Computed values

According to vdW-DF-cx, In2Mg4AsPN8 (space group No. 6) has a cell volume per atom of 12.8 A^3/atom.